- gaseous SnMe3(dmae)⁻, doublet, anion of: (2-dimethylaminoethoxo)trimethyltin: ωB97X-D3(BJ) (remark: the ion is at best metastable) q_Hirshfeld(Sn) 0.29 e, min. Hirshfeld charge per Me ligand -0.30 e, most positive methyl ligand charge (Hirshfeld) -0.25 e, Hirshfeld charge on the 2-dimethylaminoethoxo ligand -0.50 e, Hirshfeld ρs(Sn) 0.55, lowest net spin Nα − Nβ on one Me ligand (Hirshfeld partitioning) 0.02
- amorphous Ta2O5 with 4.7 OH per nm², reaction O-[C4H12NSi]* + Ru(EtCp)2 → O-Ru(EtCp)* + [C4H12NSi]EtCp (Ru(EtCp)2 = bis(ethylcyclopentadienyl)ruthenium) at a full inhibitor layer of bis(dimethylamino)dimethylsilane (bound by SiMe2(NMe2)2 + H* → SiC4H12N* + C2H7N; 3.1 per nm²), 1.27 nm² cell: optB88-vdW//r²SCAN+rVV10 (remark: not checked against measurements; from a constrained structure, not a true saddle; one patch of a glass that a learned potential made; the slab has a lower form) ETS − E(separated reactants) 5.03 eV, transition-state energy relative to the adsorbed state 5.84 eV
- pristine ruthenium (0001) substrate, C atom (in C8H10O2Ru; bonded to O and Ru, and to 3 Ru of the surface; one of 2 alike) of the adsorbed product of the step Ru(dmbd)(CO)3 → Ru(dmbd)(CO)2* + CO* (dmbd = 2,3-dimethylbutadiene), coverage 0.99 per nm²: r²SCAN+rVV10 (remark: the product may have lower forms) C–O bond length 1.24 Å, C–Ru bond length 2.01 Å, shortest C–Ru_surf bond distance 2.14 Å, d_max(C–Ru) to the surface 2.39 Å, height above the topmost non-hydrogen atom of the adsorbate-free surface 1.7 Å
- amorphous mixed oxide of indium, gallium and zinc in the atomic proportions 5:1:6, O atom (bonded to 1 Ga and 2 Zn; 3.14 Å from the defect) at interstitial H (charge -1; as H on metal; nearest metals Zn at 1.7 Å, In at 2.0 Å, In at 2.8 Å, In at 3.0 Å and Zn at 3.1 Å): LAK on r²SCAN geometries (remark: such values missed their lab check; a learned potential made the glass; usually not the lowest form at this charge) ¹⁷O QCC (C_Q) 3.71 MHz
- Cu (space group Fm-3m), Ag-Cl pair (Ag on Cu's site and Cl on Cu's site), 108-site supercell, 2.82 Å apart, on lattice sites 2.53 Å apart, sharing no host neighbours: PBEsol on rescaled r²SCAN geometries (remark: the same calculation in r2SCAN missed its lab check on indium's pairs in Cu and Ag) binding energy (positive for attraction) 0.082 eV
- InAs (space group No. 186), IDB*-type inversion domain boundary on the (11-20) plane: r2SCAN meta-GGA excess volume per unit fault area, ΔV/A 0.111 Å
- A-type La2O3, vacancy on the lanthanum sublattice adjacent to a vacancy on the oxygen sublattice, charge -2, spin 1/2, on the O site with 4 La at a mean 2.39 Å, about Cs symmetry, nucleus: O with 4 La at 2.34 to 2.42 Å, 2.34 Å from the atom with the most spin, mean of 2 alike: r²SCAN on HSE06 geometries nuclear quadrupole coupling constant of ¹⁷O -0.50 MHz, integrated spin magnetization in the atom's Voronoi volume 0.055 electrons
- t-HfO2:La (P42/nmc) with 6.25% La on the cation sublattice and 1.56% charge-compensating V_O on the O sublattice, clamped to the polar phase's (111) plane at +2% biaxial strain, in its own lowest orientation, one quasi-random Hf30La2O63 cell: r2SCAN meta-GGA (remark: the same calculation in r2SCAN+rVV10 missed its lab check; the tetragonal cell is distorted, and is tetragonal only on average) mean strain-clamped static permittivity, electronic plus ionic 29.1, strain-clamped static relative permittivity normal to the film, c axis at about 55° to the normal 24.5, minimum principal value of the static relative permittivity tensor at fixed strain 21.5, middle principal static relative permittivity at fixed strain 28.6, largest principal static dielectric constant at fixed strain 37.2
- solid C4H16B2N2 (SMILES C[N+]1(C)[BH2-][N+](C)(C)[BH2-]1), molecular crystal, space group P-1, 1 formula unit per primitive cell: rev-vdW-DF2 (remark: this method missed its lab check on differences between like compounds; probably too high, as the crystal has no thermal expansion or disorder) sublimation entropy ΔS_sub at 298 K and 1 bar 182 J/(mol K)
- first transition state in the aqueous cleavage of the Si-N bond of Si(OH)2F-NHSiH3 (a cluster model of silicon nitride) by HF with H3O⁺, 3 further explicit waters, etchant at 1 mol/L, its parts already together, associative path; at this point: Si-F forms and H transfer: ωB97M-V/SMD//B3LYP-D4 Wiberg bond index of the Si–N bond to the leaving group 0.56, IAO atomic charge at the Si centre 1.96 e, intrinsic atomic orbital (IAO) charge of the departing nitrogen -0.97 e, Wiberg bond order of the Si–F bond being formed 0.16
- reaction of adsorbed MoH2 with adsorbed H to produce adsorbed MoH and H2 on the Mo/N-terminated (001) surface of β-Mo2N: r²SCAN+rVV10//rev-vdW-DF2 (remark: this method puts whole depositions too far uphill) reaction energy for separately adsorbed reactants and products 0.91 eV
- wurtzite AlN, carbon incorporated on the nitrogen sublattice adjacent to hydrogen in an interstitial position, charge +1, spin 1/2, about Cs symmetry: DD-PBE0 on HSE06 geometries sum of Al atomic spin populations 0.09 electrons, sum of C atomic spin populations 0.56 electrons, sum of H atomic spin populations 0.06 electrons, sum of N atomic spin populations 0.30 electrons
- methylated amorphous SiO2 (a model of SiOCH), with 2.8 Si-CH3 and 1.4 OH per nm², acetone adsorbed, 1.45 nm² cell, gas at 10 Pa: transition-state theory on rev-vdW-DF2//r²SCAN+rVV10 (remark: not checked against measurements; one patch of a glass that a learned potential made; the slab may have a lower form) log₁₀ of the equilibrium fractional surface coverage of the undissociated molecule at 250 °C, reactions excluded -5.8
- He + S system (two neutral atoms in free space), lowest electronic state found, relative to the separate atoms: scalar-relativistic r²SCAN (remark: not checked against measurements) V(r = 2 Å) 0.561 eV, V(r = 2.2 Å) 0.284 eV, V(r = 2.4 Å) 0.140 eV, V(r = 2.6 Å) 0.068 eV, V(r = 2.8 Å) 0.033 eV
- gaseous Mo(NtBu)(NMe2)⁺, triplet, cation of: (tert-butylimido)(dimethylamido)molybdenum: PBE0-D3(BJ)//ωB97X-D3(BJ) (remark: the singlet is spin-contaminated, so the true gap may differ much; a ground state's spin is unsure) ΔE_elec(singlet − triplet) 0.36 eV
- otherwise Cl-covered Ge(001)-2×1, reaction SiH2Cl2(g) → SiH2Cl* + Cl* (dissociative adsorption) at the two atoms of one dimer (bare Ge and bare Ge), 2.56 nm² cell: rev-vdW-DF2//r²SCAN+rVV10 (remark: r2SCAN+rVV10 missed its lab check on barriers) forward reaction barrier from the adsorbed state 0.73 eV, saddle-point energy relative to the separated reactants 0.06 eV, reverse reaction barrier 1.12 eV, maximum uphill energy along the reaction pathway, from any state to any later one 0.73 eV
- otherwise H-terminated Si(110), band of the Si-H stretch of SiH bonded to three Si (2 modes per cell) at the reacting site before the step SiH3* → SiH* + H2(g) (at two bonded surface atoms (Si-SiH3 and Si-H)), 1.3 nm² cell: rev-vdW-DF2 mean bond length ⟨r⟩ of the stretching bonds 1.506 Å
- amorphous InGaZnO4, Ga atom (bonded to 4 O and 1 H; to 4 O without the defect; 2.10 Å from the defect) at an O vacancy holding one H (charge -1; as H on metal; the missing O was bonded to 2 In and 1 Ga; nearest metals Ga at 2.1 Å, Ga at 2.3 Å, In at 2.6 Å, In at 2.8 Å and In at 3.5 Å): r2SCAN meta-GGA (remark: not checked against measurements; a learned potential made the glass; it may ionize in a larger cell; metals trap two of the electrons, and in HSE06 such forms are almost never as stable as charge +1; without the cell's charged background, about 0.2 eV higher per unit of positive charge; with the core hole its sign may differ) initial-state ΔBE(Ga 1s) vs. the Ga mean in the defect-free film 0.17 eV, Ga 1s binding energy shift without final-state effects, relative to the same atom in the absence of the defect 0.34 eV
- gas-phase dissociative electron attachment e⁻ + InMe(iBu) → InMe⁻ + iBu: CCSD(T)//ωB97X-D3(BJ) (remark: not checked against measurements) thermochemical threshold at 0 K 0.79 eV
- MoO2Cl2 adsorbed on the clean anatase TiO2(101) surface, coverage 0.86 per nm², intact: RPA@PBEsol//r²SCAN+rVV10 (remark: not checked against measurements; partly dissociated, with a bond stretched by over 18%) adsorbate binding energy Eb (more negative = stronger binding) -1.33 eV
- one Ir atom on free-standing pristine graphene, at 6% biaxial tension: rev-vdW-DF2 on r²SCAN+rVV10 geometries (remark: not checked against measurements) through-sheet diffusion barrier from where the atom lands 2.50 eV
- SiGe (F-43m) with Sb on 1.56% of the Ge sites (3.7×10²⁰ cm⁻³), ordered alloy, periodic array of neutral dopants, at the undoped r2SCAN lattice, no spin-orbit coupling: r2SCAN meta-GGA (remark: not checked against measurements) free-electron-to-donor ratio n/ND 1
- amorphous oxide of Ga and Zn in the atomic ratio 1:5, Zn atom (neighbours O at 1.92, 1.96, 1.97 and 1.99 Å; nearest metal Zn at 2.90 Å), defect-free, quenched sample 1: r²SCAN ΔSCF (remark: not checked against measurements; a learned potential made the glass) Zn 2p chemical shift in binding energy, referenced to the average of all Zn sites in the defect-free film -0.09 eV
- amorphous HfO2 with 6.7 OH/nm², reaction Hf(NMe2)4 → HfC8H24N4(H)* (in which the surface's O-H bond parts, with what it took from the surface in brackets; Hf(NMe2)4 = tetrakis(dimethylamido)hafnium) at a full inhibitor layer of trimethoxy(phenyl)silane (bound by SiPh(OMe)3 + H* → SiC8H11O2* + CH4O; 2.5 per nm²), 1.19 nm² cell: optB88-vdW//r²SCAN+rVV10 (remark: not checked against measurements; a product has no bond to the surface, and might desorb; a surface atom is drawn up, over an unknown barrier; one patch of a glass that a learned potential made) ΔEr for forming the adsorbed products from the non-interacting reactants 0.43 eV
- an O vacancy near the interface of HfO2 on Si(001), 5.2 Å into the amorphous HfO2 from interface 2, the lower (001) face of Si against HfO2, at a site bonded to 3 Hf: HSE06 hybrid DFT (remark: one site in one model; one charge is only metastable; the glass itself may hold the carrier; the defect moves or rebonds away from this site; a nearby site is lower; a lower structure may be missing; this method missed its lab check; includes rebonding) mass-weighted structural difference between the equilibrium geometries in charge states +2 and 0 22.3 amu^½ Å
- clean Ag(111) surface after uptake of 6.9 Cl atoms/nm², 0.86 nm² cell: r²SCAN+rVV10 mean net atomic charge (Bader) before modification, surface Ag that gains 1 added Cl neighbors -0.02 e, q_Ag from Bader analysis, averaged over surface Ag with 1 bonded added Cl, after modification 0.20 e, mean Ag–Ag back-bond length before modification, for back bonds that stay intact, surface Ag bonded to 1 of the added Cl 2.881 Å, mean d(Ag–Ag) of intact back bonds, post-modification, surface Ag with 1 added Cl 2.861 Å
- wurtzite GaN, gold in an interstitial position, in its lowest form at each charge: HSE06 hybrid DFT (remark: a charge isn't stable at this strain; not checked against measurements) ΔEf (q = 0) at a hydrostatic volume change ΔV/V0 = +1.5% -447 meV, formation enthalpy change of the defect in charge state 0 with -2% equibiaxial strain in the (001) plane 1008 meV
- 4H-SiC, vacancy on the carbon sublattice adjacent to a vacancy on the silicon sublattice, 4H polytype, charge -3, spin 1/2, on the hexagonal site of C and the quasi-cubic site of Si, about Cs symmetry, nucleus: Si with 4 C at 1.87 to 1.89 Å, 3.03 Å from the atom with the most spin: PBEsol on HSE06 geometries (remark: the isotropic part lacks core polarization) A_iso(²⁹Si) -21.1 MHz, anisotropic ²⁹Si hyperfine constant b (A∥ = a + 2b) -1.54 MHz
- amorphous In-Ga oxide (In:Ga = 1:2), Ga atom (bonded to 5 O at 1.82 to 2.03 Å), defect-free, quenched sample 1: LAK on r²SCAN geometries (remark: such values missed their lab check; a learned potential made the glass) ⁷¹Ga quadrupole coupling constant (C_Q) -35.9 MHz
- amorphous mixed oxide of indium, gallium and zinc in the atomic proportions 1:1:2, H atom (neighbours Zn at 1.69 Å (which has 3 O), In at 1.80 Å (4 O); nearest O at 2.59 and 2.70 Å) at an O vacancy holding two H (charge 0; as two H on metals; the missing O was bonded to 3 In and 1 Zn; nearest metals In at 2.1 Å, Zn at 2.3 Å, In at 2.5 Å, In at 2.6 Å and Zn at 3.4 Å): r2SCAN meta-GGA (remark: such values missed their lab check, which had only other elements; a learned potential made the glass; includes a lasting rearrangement of the glass) NQCC C_Q for ²H 0.061 MHz, quadrupole asymmetry parameter η 0.48
- step in which adsorbed CH3NC(CH3)NC and adsorbed O react to give adsorbed CH2NC(CH3)NC and adsorbed OH on Rh(111): r²SCAN+rVV10//rev-vdW-DF2 (remark: the same calculation in rev-vdW-DF2 missed its lab check; the slab's lower magnetic state isn't used) activation barrier with respect to the separately adsorbed reactants 1.32 eV
- single Pd atom on freestanding 1H-MoSe2 monolayer with two adjacent Se column vacancies (four Se atoms missing), at the transition state for passing through: r²SCAN+rVV10 distance of the atom from the monolayer mid-plane 0.50 Å, net Bader charge of Pd -0.18 e, Hirshfeld-partitioned spin magnetization on Pd 0.00 μB, net spin magnetization 0 μB, shortest Pd–Mo interatomic distance 2.31 Å, shortest Pd–Se interatomic distance 2.62 Å